First-principles data

## rock-salt yttrium nitride(001) slab (Fm-3m), film thickness 7.3 Å
MACE-MPA-0+D3(BJ) (machine-learned potential) results
surface energy per unit area: 1.52 J m-2

## MgGeO3 (C2/m), (100) surface, 21.3 Å film
DFT (LDA) results
remark: doubtful: it includes the strain energy of another functional's geometry
surface energy per unit area: 1.20 J m-2

## γ-tellurium dioxide(001) slab, film thickness 17.6 Å
WC results
remark: doubtful: it includes the strain energy of another functional's geometry
surface energy per unit area: 0.56 J m-2

## silicon diselenide (SiSe2) (I-42d), (110)-oriented surface, film thickness 10.0 Å
DFT-PBE results
surface energy per unit area: 0.45 J m-2

## AuCoSi2(010) slab (Pmc21), film thickness 6.0 Å
DFT-PBE results
surface energy per unit area: 1.33 J m-2

## Al2PAs(11-20) slab (P3m1), film thickness 9.9 Å
MACE-MPA-0 (machine-learned potential) results
surface energy per unit area: 0.65 J m-2

## magnesium oxide (MgO), (001)-oriented surface, film thickness 12.7 Å
DFT-PBE results
surface energy per unit area: 0.90 J m-2
lab value: surface energy = 1.15 J/m² ((001) face, extrapolated to 0 K)

## Nb2Ta2CN3(11-20) slab (P3m1), film thickness 6.0 Å
DFT (r2SCAN) results
remark: doubtful: it includes the strain energy of another functional's geometry
surface energy per unit area: 3.04 J m-2